First-principles data

When Ni2BeB3 [Cmcm] is calculated with r²SCAN, the ΔEf is -0.09 eV atom⁻¹.

When Ba₂Pt₂Al [C2/c] is calculated with r²SCAN, the ΔEf is -0.86 eV atom⁻¹.

We ran r²SCAN on VCoSi [Pnma] and found that its ΔEf is -0.55 eV atom⁻¹.

We ran rev-vdW-DF2 on InSe [R-3m] and found that its ΔEf is -0.46 eV atom⁻¹. Experiment gives InSe (phase not stated) a formation enthalpy of -28 kcal/mol (298 K).